First-principles data

Task: estimate the G0W0@ωB97X-D3(BJ)//ωB97X-D3(BJ) result for gaseous Ru(C6H6) (name: (benzene)ruthenium) (remark: not checked against measurements).
Answer: E$_B$ of occupied level 1 (numbered from the HOMO, degenerate levels grouped) 6.3 eV, E$_B$ of occupied level 2 (numbered from the HOMO, degenerate levels grouped) 6.7 eV, E$_B$ of occupied level 3 (numbered from the HOMO, degenerate levels grouped) 6.7 eV, E$_B$ of occupied level 4 (numbered from the HOMO, degenerate levels grouped) 7.5 eV, E$_B$ of occupied level 5 (numbered from the HOMO, degenerate levels grouped) 7.6 eV and E$_B$ of occupied level 6 (numbered from the HOMO, degenerate levels grouped) 10.2 eV

Q: What does G0W0@ωB97X-D3(BJ)//ωB97X-D3(BJ) give for gaseous LiCl (name: lithium chloride)?
A: The E$_B$ of occupied level 1 (numbered from the HOMO, degenerate levels grouped) is 9.9 eV.

Task: estimate the G0W0@ωB97X-D3(BJ)//ωB97X-D3(BJ) result for gaseous AlMe3(NHMe2) (name: (dimethylamine)trimethylaluminium).
Answer: E$_B$ of occupied level 1 (numbered from the HOMO, degenerate levels grouped) 9.2 eV

Q: What does G0W0@ωB97X-D3(BJ)//ωB97X-D3(BJ) give for gaseous MoCpMe (name: (cyclopentadienyl)(methyl)molybdenum) (remark: not checked against measurements)?
A: The E$_B$ of occupied level 1 (numbered from the HOMO, degenerate levels grouped) is 6.2 eV, the E$_B$ of occupied level 2 (numbered from the HOMO, degenerate levels grouped) is 6.8 eV, the E$_B$ of occupied level 3 (numbered from the HOMO, degenerate levels grouped) is 7.0 eV, the E$_B$ of occupied level 4 (numbered from the HOMO, degenerate levels grouped) is 7.2 eV, the E$_B$ of occupied level 5 (numbered from the HOMO, degenerate levels grouped) is 9.0 eV and the E$_B$ of occupied level 6 (numbered from the HOMO, degenerate levels grouped) is 9.4 eV.

Task: estimate the G0W0@ωB97X-D3(BJ)//ωB97X-D3(BJ) result for gaseous SiCl3Br (name: bromotrichlorosilane).
Answer: E$_B$ of occupied level 1 (numbered from the HOMO, degenerate levels grouped) 11.5 eV, E$_B$ of occupied level 2 (numbered from the HOMO, degenerate levels grouped) 12.2 eV, E$_B$ of occupied level 3 (numbered from the HOMO, degenerate levels grouped) 12.7 eV, E$_B$ of occupied level 4 (numbered from the HOMO, degenerate levels grouped) 13.3 eV, E$_B$ of occupied level 5 (numbered from the HOMO, degenerate levels grouped) 14.8 eV and E$_B$ of occupied level 6 (numbered from the HOMO, degenerate levels grouped) 15.2 eV

Task: estimate the G0W0@ωB97X-D3(BJ)//ωB97X-D3(BJ) result for gaseous InH2(hmds) (name: (bis(trimethylsilyl)amido)dihydridoindium).
Answer: E$_B$ of occupied level 1 (numbered from the HOMO, degenerate levels grouped) 8.7 eV

Q: What does G0W0@ωB97X-D3(BJ)//ωB97X-D3(BJ) give for gaseous ZrCl4 (name: zirconium tetrachloride) (remark: not checked against measurements)?
A: The E$_B$ of occupied level 1 (numbered from the HOMO, degenerate levels grouped) is 12.1 eV, the E$_B$ of occupied level 2 (numbered from the HOMO, degenerate levels grouped) is 12.8 eV, the E$_B$ of occupied level 3 (numbered from the HOMO, degenerate levels grouped) is 13.3 eV, the E$_B$ of occupied level 4 (numbered from the HOMO, degenerate levels grouped) is 13.6 eV, the E$_B$ of occupied level 5 (numbered from the HOMO, degenerate levels grouped) is 13.8 eV and the E$_B$ of occupied level 6 (numbered from the HOMO, degenerate levels grouped) is 24.8 eV.

Q: What does G0W0@ωB97X-D3(BJ)//ωB97X-D3(BJ) give for gaseous ZrFCl2 (name: dichlorofluorozirconium) (remark: not checked against measurements)?
A: The E$_B$ of occupied level 1 (numbered from the HOMO, degenerate levels grouped) is 8.2 eV, the E$_B$ of occupied level 2 (numbered from the HOMO, degenerate levels grouped) is 12.3 eV, the E$_B$ of occupied level 3 (numbered from the HOMO, degenerate levels grouped) is 12.5 eV, the E$_B$ of occupied level 4 (numbered from the HOMO, degenerate levels grouped) is 13.0 eV, the E$_B$ of occupied level 5 (numbered from the HOMO, degenerate levels grouped) is 13.5 eV and the E$_B$ of occupied level 6 (numbered from the HOMO, degenerate levels grouped) is 15.5 eV.

Task: estimate the G0W0@ωB97X-D3(BJ)//ωB97X-D3(BJ) result for gaseous Mo(C2H4)(CO)3 (name: tricarbonyl(ethylene)molybdenum) (remark: not checked against measurements).
Answer: E$_B$ of occupied level 1 (numbered from the HOMO, degenerate levels grouped) 7.6 eV, E$_B$ of occupied level 2 (numbered from the HOMO, degenerate levels grouped) 7.8 eV, E$_B$ of occupied level 3 (numbered from the HOMO, degenerate levels grouped) 8.3 eV, E$_B$ of occupied level 4 (numbered from the HOMO, degenerate levels grouped) 11.1 eV, E$_B$ of occupied level 5 (numbered from the HOMO, degenerate levels grouped) 13.5 eV and E$_B$ of occupied level 6 (numbered from the HOMO, degenerate levels grouped) 14.0 eV

Task: estimate the G0W0@ωB97X-D3(BJ)//ωB97X-D3(BJ) result for gaseous SnCl(NMe2)2 (name: chlorobis(dimethylamido)tin) (remark: not checked against measurements).
Answer: E$_B$ of occupied level 1 (numbered from the HOMO, degenerate levels grouped) 7.8 eV, E$_B$ of occupied level 2 (numbered from the HOMO, degenerate levels grouped) 8.0 eV, E$_B$ of occupied level 3 (numbered from the HOMO, degenerate levels grouped) 8.8 eV, E$_B$ of occupied level 4 (numbered from the HOMO, degenerate levels grouped) 8.9 eV, E$_B$ of occupied level 5 (numbered from the HOMO, degenerate levels grouped) 9.7 eV and E$_B$ of occupied level 6 (numbered from the HOMO, degenerate levels grouped) 10.9 eV

Q: What does G0W0@ωB97X-D3(BJ)//ωB97X-D3(BJ) give for gaseous GaH(OH2) (name: aquahydridogallium)?
A: The E$_B$ of occupied level 1 (numbered from the HOMO, degenerate levels grouped) is 7.6 eV.

Task: estimate the G0W0@ωB97X-D3(BJ)//ωB97X-D3(BJ) result for gaseous ZrCl(NMe2)2 (name: chlorobis(dimethylamido)zirconium) (remark: not checked against measurements).
Answer: E$_B$ of occupied level 1 (numbered from the HOMO, degenerate levels grouped) 6.1 eV, E$_B$ of occupied level 2 (numbered from the HOMO, degenerate levels grouped) 8.6 eV, E$_B$ of occupied level 3 (numbered from the HOMO, degenerate levels grouped) 9.0 eV, E$_B$ of occupied level 4 (numbered from the HOMO, degenerate levels grouped) 10.8 eV, E$_B$ of occupied level 5 (numbered from the HOMO, degenerate levels grouped) 11.2 eV and E$_B$ of occupied level 6 (numbered from the HOMO, degenerate levels grouped) 11.3 eV